DFT results

Compound  Symmetry  Case  Method  Result
NiGaF6  #148  moments aligned ferromagnetically  DFT-PBEsol  electronic density of states near the Fermi level (within about 0.4 eV) 0.362 states/eV per atom; spin polarisation of the electronic states near the Fermi level 79.18 %; maximum spin magnetic moment on a single atom 0.805 μB
CaGeTe2  #166  -  DFT-PBEsol  volume per atom 28.7 Å³/atom